Mg2Ge2N3Cl3 [No. 146]
functional: r²SCAN
density ρ: 3.751 g/cm3
mean nearest-neighbor separation: 2.098 Å
unit cell dimension a: 5.506 Å
c: 17.31 Å
average Mg-site bond length (first coordination sphere): 2.315 Å

Ag2PdSn [No. 25]
functional: PW91
density of states within about 0.2 eV of the Fermi energy: 0.365 states/eV per atom

GaSb [Cmcm]
functional: PET-MAD-S 1.6 (machine-learned potential)
V/N: 23.3 Å³ per atom

indium antimonide [No. 59], uniaxial [010] strain of -2%
functional: GGA-PBE
unit cell dimension a: 5.723 Å
cell length b: 6.024 Å
c: 3.256 Å
density ρ: 6.998 g/cm3
mean nearest-neighbor separation: 3.013 Å
minimum distance from Sb to its nearest neighbors: 3.013 Å
experiment: unstrained InSb (F-43m): density 5.78 g/cm³ (300 K)

MgCdGa2Al2O8 [Imm2], +1% uniaxial strain along [100]
functional: HSE06@PBE
calculated energy band gap: 4.44 eV

ordered InGa0.5Al0.5S3 [No. 146]
functional: PBE+D3(BJ)
harmonic average of the effective mass of holes over crystal directions: 0.678 mₑ

layered Li2MnO3 [No. 12], uniaxial [010] strain of +1.6%
functional: PBE+U
remark: doubtful
harmonic average of the effective mass of holes over crystal directions: 1.996 mₑ

ordered Ba0.5Ca0.5ZrO3 [No. 225]
functional: r²SCAN
remark: without LO-TO splitting
highest Γ-point phonon frequency: 844 cm-1

Cu2CoF4 [No. 91]
functional: PBE+U
largest atomic spin magnetic moment: 2.790 Bohr magnetons

zinc selenide [No. 129], +3% isotropic strain within the (001) plane
functional: r²SCAN+D3(BJ)
strain-induced change in total energy: 8.405 meV per atom
average in-plane normal stress (+ tensile, − compressive): 1.955 GPa

ScNbO4 [P21]
functional: GGA-PBE
remark: doubtful
harmonic average of the effective mass of holes over crystal directions: 1.691 mₑ

ordered Pb3SnSe3.5Te0.5 [No. 6]
functional: PET-OMAD-S (machine-learned potential)
minimum optical phonon frequency ω_min at the Γ point (imaginary modes negative): 19.56 cm-1